Calculated properties

compound	symmetry	system	functional	remark	result
O-adsorbed Ta(110) (θ = 1.1 O/nm², initially adsorbate-free surface)	-	periodic surface cell, 0.92 nm² in area	r2SCAN+rVV10	from a provisional projection	mean O-Ta ICOHP (added O bonded to 3 Ta) -4.77 eV; mean O-Ta bond order ICOBI (added O bonded to 3 Ta) 0.59
dissociation of adsorbed CCC to adsorbed C2 and C on the Ru(10-15) surface with atomic oxygen preadsorbed at a coverage of 14.8 nm⁻²	-	slab area 1.35 × 10⁻¹⁴ cm² per cell	optB88-vdW//rev-vdW-DF2	not checked against measurements; the surface itself rearranges; the layer rearranges into a higher form than its reference, and a lower one may exist; the search may have missed a lower arrangement of the layer	reaction energy (each species adsorbed separately) -0.33 eV
bare Co(0001)	-	surface Co atom (bonded to 9 Co, and to 2 C and Ru of the adsorbate; 0.3 Å above the adsorbate-free surface's top heavy atom) beside intact adsorbed RuCp2, coverage 1.19 per nm²	PBEsol ΔSCF on r2SCAN+rVV10 geometries	its lab check passed, but had no case like this; partly dissociated, with a bond stretched by over 18%; its calibration, in a metal, may not carry over; at best metastable, as a reacted form is lower; about the mean of a spin-split line	core-level Co 2p3/2 binding energy (from the Fermi level, calibrated to one measured line) 778.28 eV
C diffusion along the Ir Σ5(001) twist GB (fcc)	-	-	RPBE	the same calculation in r2SCAN missed its lab check	activation energy including any defect formation (along [310]) 1.12 eV; activation energy including any defect formation (along [-130]) 1.12 eV; activation energy in the easiest direction minus the bulk's -0.37 eV; activation energy in the easiest direction minus the bulk's, plus the segregation energy -1.40 eV
the gas-phase ligand exchange SiBr4 + SiH2Cl2 → SiHBr3 + SiHBrCl2	-	-	CCSD(T)//ωB97X-D3(BJ)	not checked against measurements	reaction enthalpy at 298 K -7.7 kJ/mol
zinc-doped AlP (F-43m) with a dopant concentration of 7.6×10²⁰ atoms/cm³ (3.12% of the aluminum replaced)	-	non-SOC calculation, ordered array of neutral impurities, host at its undoped r2SCAN lattice constants	TASK on r2SCAN geometries	not checked against measurements	Fermi level below the valence band edge 0.116 eV; Fermi level below the conduction band edge 2.546 eV
p(2×1)-O/Mo(110) with O at 0.5 ML in 3-fold hollow sites	-	one impact of a neutral 50 eV Ar atom, polar angle 75° from the surface normal, flight line 1.74 Å from O 1.1 Å over the top and 1.92 Å from O 1.1 Å over the top, slab temperature 0 K, depth = distance below the highest host atom, negative if above	r2SCAN molecular dynamics	one trajectory, not a mean	kinetic energy of the slab (at 0.8 fs) 0.00 eV; kinetic energy of the slab (at 5 fs) 0.00 eV; kinetic energy of the slab (at 9.2 fs) 0.00 eV; kinetic energy of the slab (at 13.4 fs) 0.01 eV; kinetic energy of the slab (at 17.6 fs) 0.01 eV; kinetic energy of the slab (at 21.8 fs) 0.02 eV
Hf1 O4 Zr1	Pc, #7	carbon–magnesium defect pair (C_O–Mg_Hf), polar orthorhombic phase, alternating Hf/Zr (001) layers, charge state -2, O site coordinated by 2 Hf (2.04–2.14 Å) and 1 Zr (2.17 Å)	DFT (r2SCAN)	such values missed their lab check, which had only other elements	initial-state Zr 3d binding-energy shift from the perfect crystal (one atom 2.6 Å from the defect's centre) -1.09 eV; initial-state Hf 4f binding-energy shift from the perfect crystal (one atom 3.0 Å from the defect's centre) -0.68 eV; initial-state Zr 3d binding-energy shift from the perfect crystal (one atom 3.1 Å from the defect's centre) -0.65 eV; initial-state Zr 3d binding-energy shift from the perfect crystal (one atom 4.2 Å from the defect's centre) -0.34 eV
Ga1 P1	-	barium at the gallium position (Ba_Ga)	hybrid DFT (HSE06)	-	distance from the Ba atom to its nearest neighbour, P (charge +1) 2.85 Å; displacement of the Ba atom from the lattice site (charge +1) 1.14 Å; distance from the Ba atom to its nearest neighbour, P (charge 0) 2.81 Å; displacement of the Ba atom from the lattice site (charge 0) 1.02 Å; distance from the Ba atom to its nearest neighbour, P (charge -1) 2.87 Å; displacement of the Ba atom from the lattice site (charge -1) 0.96 Å
the reaction Cu(Me-amd)* → Cu* + Me-amd* on Al-terminated θ-CuAl2(001) precovered with 15.7 Al per nm²	-	1.46 nm² cell, Me-amd: N,N'-dimethylacetamidinate	optB88-vdW//rev-vdW-DF2	the same calculation in rev-vdW-DF2 missed its lab check on clean surfaces' barriers	energy of the transition state relative to the gas-phase reactant -4.41 eV
silicon-rich hydrogenated amorphous silicon nitride (SiN:H) with 13% H (modelled as Si52N56H16)	-	reaction Si-N + HCl → Si-Cl + H-N of one molecule with one Si-N bond, at one 1.78 Å bond picked for a low transition state, with the attacked Si bonded to 3 N and 1 Si, and the leaving N to 3 Si at angles of 103° and 113° to the bond, at the transition state	r2SCAN+rVV10	the glass is a bond-switching model; the attacked bond doesn't fully break	imaginary wavenumber with the rest of the glass held still 676 cm-1; distance from the attacked Si to the leaving N 1.84 Å; distance from the attacked Si to the molecule's Cl 3.20 Å; distance from the molecule's Cl to the transferred H 1.53 Å; distance from the leaving N to the transferred H 1.34 Å
a-InGaZnO (In:Ga:Zn = 5:1:6)	-	O atom (neighbours Zn at 1.98 Å (which has 3 O), Zn at 1.99 Å (4 O), Zn at 2.02 Å (4 O), In at 2.30 Å (6 O); 2.33 Å from the defect) at an O vacancy holding one H (charge +1; as H on metal; the missing O was bonded to 4 Zn; nearest metals Zn at 1.9 Å, Zn at 1.9 Å, Zn at 1.9 Å, Zn at 2.2 Å and Ga at 3.4 Å)	DFT (r2SCAN)	such values missed their lab check; a learned potential made the glass	quadrupole coupling C_Q of ¹⁷O -2.29 MHz; field-gradient asymmetry η 0.58